DFT results

[DFT-r2SCAN] (201)-oriented Nb4WReB4 surface (space group P4/m): specific surface energy = 3.18 J/m²
[the study of doping limits (r2SCAN, against HSE06's band edges)] LiY8Cu3P4O8 (space group P63mc): Fermi-level limit for hole doping, measured upward from the top of the valence band = -1.07 eV, E_C − E_F at the n-type doping limit = 1.43 eV
[DFT-r2SCAN] Re2Si3 (space group I4/mmm): magnetic moment per atom = 0.00 μB per atom
[the study of a defect (r2SCAN, against HSE06's band edges, with one trapped carrier's self-interaction removed)] Ga4Sb2O9 (space group Pbam), N_O center: E_form (mid-gap Fermi level, growth conditions favoring the defect) = 2.34 eV